{"formula": "Si6GeSn5", "sg": "P3m1", "case": "Mg dopant on a Sn site (MgSn) (site 5 of 5), 1 in 15", "xc": "PET-OMat-S (machine-learned potential)", "substitution energy [eV]": 1.06}
{"formula": "magnesium cadmium zinc oxide Mg2CdZnO4", "sg": "Cm", "case": "In dopant on a Cd site (InCd) (site 2 of 2), 1 in 4", "xc": "DFT-r2SCAN", "substitution energy [eV]": 0.46}
{"formula": "SnGe3Si2N8", "sg": "Pm", "case": "Al dopant on a Ge site (AlGe) (site 1 of 3), 1 in 6", "xc": "DFT-PBE", "substitution energy [eV]": -1.30}
{"formula": "Mg2Zn5O7", "sg": "R3m", "case": "Al substituting for Zn (site 5 of 5), 1 in 15", "xc": "vdW-DF-cx", "remark": "doubtful: it includes the strain energy of another functional's geometry", "substitution energy [eV]": -2.31}
{"formula": "hafnium titanium niobium nitride Hf2Ti2NbN5", "sg": "R3m", "case": "Sb dopant on a Nb site (SbNb), 1 in 4", "xc": "DFT-r2SCAN", "substitution energy [eV]": 6.34}
{"formula": "InGa3SeS3", "sg": "P3m1", "case": "As substituting for Se, 1 in 4", "xc": "DFT (LDA)", "remark": "doubtful: it includes the strain energy of another functional's geometry", "substitution energy [eV]": 1.66}
{"formula": "BiSbTe3", "case": "Ti dopant on a Sb site (TiSb) in a sheet, 1 in 4", "xc": "BLYP", "remark": "doubtful: it includes the strain energy of another functional's geometry", "substitution energy [eV]": -1.05}
{"formula": "tin silicide SnSi3", "sg": "P-4m2", "case": "Ga dopant on a Sn site (GaSn), 1 in 8", "xc": "DFT-PBEsol", "substitution energy [eV]": -0.09}